First-principles data

formula  symmetry  system  method  remark  E_surf [J/m²]
PtAgCu₅Al(11-20) slab  No. 160  4.2 Å thick  EAM (force field)  -  1.52
FePd₂Au(110) slab  No. 123  7.8 Å thick  DFT-HSE06  doubtful: it includes the strain energy of another functional's geometry  1.33
Ir₅Al₆(001) slab  No. 71  12.7 Å thick  DFT-r2SCAN  -  1.88
CsMnInCl6  P312  (11-20) surface, 6.5 Å film  PET-OMat-S (machine-learned potential)  -  0.09